gaseous (3-dimethylaminopropyl)dimethylindium (InMe2(dmp)), In atom (bonded to 3 C and N), isolated molecule by RPBE ΔSCF on r²SCAN+rVV10 geometries (remark: its lab check passed, but lacked some of these elements) → In 3d5/2 chemical shift with respect to In bonded to 3 C in trimethylindium (TMI) vapor -1.32 eV
CH2N(CH2)CHCH on δ-Ni2Si(100), Ni-terminated, in the b < a < c axis setting by rev-vdW-DF2 (remark: this method missed its lab check) → formation energy E_f with respect to gaseous CH4, NH3 and H2 4.63 eV
NiSi (nickel silicide) (space group #62), unsupported Ø 0.6 nm nanowire with [010] axial orientation, made, 8 atoms per repeat, as Ni4Si4, 300 K, current along the wire by PBEsol on rescaled r²SCAN geometries (remark: not checked against measurements) → ballistic conductance G_b 3.77 G₀, ballistic Landauer conductance per cross-sectional area G/A 1.03 ×10¹⁵ S/m², ballistic conductance per unit area relative to bulk 1.79, fraction of bulk conductivity at the same constant scattering time 0.892
a-InGaZnO (In:Ga:Zn = 3:1:2), O atom (neighbours Ga at 1.87 Å (which has 4 O), In at 2.15 Å (5 O), In at 2.17 Å (5 O); 2.83 Å from the defect) at an O vacancy holding one H (charge +1; as H on metal; the missing O was bonded to 1 In, 1 Ga and 2 Zn; nearest metals Zn at 2.0 Å, Zn at 2.0 Å, In at 2.5 Å, Ga at 2.9 Å and Ga at 3.2 Å) by DFT-r2SCAN (remark: not checked against measurements; a learned potential made the glass; without the cell's charged background, about 0.2 eV higher per unit of positive charge; with the core hole its sign may differ) → initial-state O 1s core-level binding energy shift relative to the O average in the defect-free film 0.27 eV, O 1s binding energy shift in the initial-state approximation, relative to the same atom without the defect 0.43 eV
an isolated pair of neutral Ar and Rb atoms, lowest electronic state found, relative to the separate atoms by scalar-relativistic CCSD(T) (remark: not checked against measurements) → pair potential V(r) at r = 1.5 Å 27.92 eV, pair potential V(r) at r = 1.6 Å 20.56 eV, pair potential V(r) at r = 1.8 Å 11.00 eV, pair potential V(r) at r = 2 Å 5.742 eV, pair potential V(r) at r = 2.2 Å 2.933 eV, pair potential V(r) at r = 2.4 Å 1.478 eV
interstitial O in a stack of amorphous HfO2 and amorphous SiO2 between TiN(001) electrodes with 1.7 more O per nm², 3.2 Å inside the electrode from interface 1 (with the amorphous HfO2), 8.6×10¹³ per cm² by DFT-PBEsol (remark: one site in one model) → Bader charge on O -1.11 e
TiO2 (anatase, 16 f.u.) with La on 1 of the Ti sites and 1 H in interstitial positions, lowest arrangement found, stress-free, space group Pm, the ideal anatase cell's axes a ≤ b, single domain at 0 K and fixed strain by DFT-PBEsol (remark: the same calculation in r2SCAN+rVV10 missed its lab check) → mean zero-frequency dielectric permittivity ε(0) 42.9, static relative permittivity along the a axis 45.8, static ε_r along b 55.0, zero-frequency relative permittivity for E ∥ c 28.0
amorphous SiO2 with 4.1 OH groups/nm², C atom (bonded to 2 H, N and C; C-N 1.50 Å, C-C 1.52 Å) of intact adsorbed Hf(NEtMe)4, coverage 0.69 per nm² by HSE06 ΔSCF on r²SCAN+rVV10 geometries (remark: not checked against measurements; one small patch, and a learned potential made the glass; the surface is metastable, as it has a lower form; at best metastable, as a reacted form is lower) → C 1s CLS relative to C bonded to 2 H, one N and one C in an isolated Hf(NEtMe)4 molecule 0.67 eV
extra Mo atom at an in-layer interstitial site of free-standing ML 2H-MoS2 at 2% compressive biaxial strain by dielectric-dependent range-separated hybrid r²SCAN → q at E_F = E_VBM + E_g/2 0.00 e, q_max (stable charge states) 1 e, smallest stable q (signed) -1 e
monoclinic P21/c ZrO2(101), bare, lowest termination found by r²SCAN+rVV10 (remark: not checked against measurements) → surface energy 1.94 J/m²
bare Ru(0001) surface relative to the β-Si3N4(0001) surface with OH and NH densities of 6.0 and 6.0 nm⁻², initial uptake of tricarbonyl(trimethylenemethane)ruthenium after the inhibitor acetylacetone (enol) (100 Pa; a full layer wherever it stays), precursor at 10 Pa by transition-state theory on r²SCAN+rVV10 (no better than guessing on published processes) (remark: this method missed its lab check on sticking probabilities; first steps on ideal surfaces, not a film's selectivity; the limits are for a further step that takes 1 s or no time; the slab has a lower form; this approach missed its lab check on selectivity; uptake on Ru(0001) is rough; uptake on hydroxylated Si3N4 may be too low) → lower bound of log10 of the Ru(0001)-to-hydroxylated-Si3N4 uptake-rate ratio at 350 °C 4.6, upper limit of the base-10 logarithm of the rate of uptake on Ru(0001) relative to that on hydroxylated Si3N4 at 350 °C 7.0
pristine (001) facet of m-HfO2, Cl atom (bonded to Hf of the surface; accepting an H bond from O) of reacted HCl (split into Cl (on Hf) and H (on O)), coverage 0.95 per nm² by HSE06 ΔSCF on r²SCAN+rVV10 geometries (remark: not checked against measurements; the surface is metastable, as it has a lower form; other products may be lower) → Cl 2p3/2 XPS chemical shift referenced to the Cl atom bonded to H in the free HCl molecule -2.94 eV
N_O in amorphous In-Zn oxide (In:Zn = 2:1), mean over 3 sites with 2 In + 2 Zn around the replaced O by DFT-HSE06 (remark: a learned potential made the glass; not checked against measurements, and a related check on crystals missed; the RPA puts such levels lower in energy) → (+/-) thermodynamic transition level below the conduction band edge 0.49 eV
gas-phase dissociative ionization e⁻ + MoCp2Cl → MoCpCl⁺ + Cp + 2 e⁻ by r²SCAN-D4//ωB97X-D3(BJ) (remark: not checked against measurements) → thermodynamic energy threshold E_thr at 0 K 9.90 eV
Si–O bond cleavage in SiF3-OSi(OH)3 (a cluster model of SiO2) by HF together with H3O⁺ in aqueous solution, 3 further explicit waters, etchant at 1 mol/L, its parts already together, associative path by LC-ωPBE-D3(BJ)/SMD//B3LYP-D4 (remark: this method missed its lab check) → Gibbs free energy of the third intermediate (adduct) relative to the separated reactants at 25 °C 22.3 kJ mol⁻¹, ΔG(TS4) vs. separated reactants (Si–O cleavage, 25 °C) 44.0 kJ mol⁻¹, ΔG_PC relative to isolated reactants (T = 25 °C) 28.3 kJ mol⁻¹
a-InGaZnO4 obtained at a quenching rate of 270 K ps⁻¹, 18 O atoms (those within 4 Å of the defect) at an O vacancy holding two H (charge 0; as two H on metals; the missing O was bonded to 2 Ga and 1 Zn; nearest metals Zn at 1.8 Å, Ga at 2.0 Å, Ga at 2.2 Å, In at 3.6 Å and Zn at 3.7 Å) by DFT-r2SCAN (remark: not checked against measurements; a learned potential made the glass; includes a lasting rearrangement of the glass) → initial-state contribution to the mean oxygen 1s binding-energy shift from the same atoms in the absence of the defect -0.13 eV
SrCu2Si2 (strontium copper silicide) (space group #139), (101) top surface, current in that plane and perpendicular to [010], single crystal with fully diffuse surfaces by r²SCAN + a Boltzmann size-effect model (remark: not checked against measurements; its bulk resistivity comes from a calculation that missed its lab check) → line resistivity at 295 K (5 nm CD, aspect ratio 1) 27.3 uOhm cm, line resistivity at 295 K (10 nm CD, aspect ratio 1) 17.7 uOhm cm, line resistivity at 295 K (20 nm CD, aspect ratio 1) 12.8 uOhm cm
gas-phase reaction Al(iPr-amd)I2 → Al(iPr-amd)I + I, iPr-amd: N,N'-diisopropylacetamidinate by a collision-limit estimate on PBE0-D3(BJ) with Lindemann falloff (remark: not checked against measurements) → log10 of the upper limit to the rate constant in s⁻¹ at 300 °C in 100 Pa of N2 -15.5
wurtzite Al0.67Sc0.33N with O on 6.25% of the anion sites and compensating vacancies on 2.08% of the cation sites, stress-free, one quasi-random Al31Sc16N45O3 cell, uniform polarization reversal through the layered hexagonal structure by DFT (LDA) (remark: not checked against measurements) → transition-state energy for polarization switching, relative to the initial polar state 55.5 meV per formula unit, energy of the polarization-reversed state with respect to the starting state, for a fixed dopant arrangement 8.4 meV per formula unit
gaseous Ti(NMe2)2 by ωB97M-V//PBE0-D3(BJ) → spin multiplicity of the ground state 3
GaN in the layered hexagonal phase, with the layers constrained to be flat, clamped to the wurtzite phase's (0001) plane at +3% biaxial strain by r²SCAN+rVV10 → mean Ga charge state from Bader partitioning, positive for electron loss 1.71 e, mean N charge state from Bader partitioning, positive for electron loss -1.71 e
Sc-doped layered hexagonal GaN (25% of cation sites, layers held flat), clamped to the wurtzite phase's (0001) plane at -1% biaxial strain, one quasi-random Ga36Sc12N48 cell by r²SCAN+rVV10 → cell volume divided by the number of cation sites 22.62 Å3, unit-cell c/a ratio 1.544, mean biaxial stress (tension positive) -25.4 GPa
reaction Rh(CH2CHCH2)(CO)2(g) + 1/2 CH3OH(g) → Rh(s) + CH3CHCH2(g) + 1/2 HCHO(g) + 2 CO(g) by ωB97M-V with measured sublimation enthalpies (remark: this method missed its lab check) → ΔH_rxn(298 K) 0.03 eV
Si0.5Ge0.5(100)-(2×1), with one H on each dimer atom, etch step (*Ge)2(*GeH)SiH + HCl(g) → (*Ge)2SiHCl + *GeH2 (HCl breaking the Si-Ge dimer bond), at a site where one Si atom starts bonded to H at 1.49, Ge at 2.38, Ge at 2.39, Ge at 2.44 Å, 1.22 nm² cell by r²SCAN+rVV10 (remark: not checked against measurements; one random arrangement of the alloy) → adsorption energy of the unreacted molecule (negative = exothermic) -0.14 eV, reaction energy referenced to the separated reactants -0.85 eV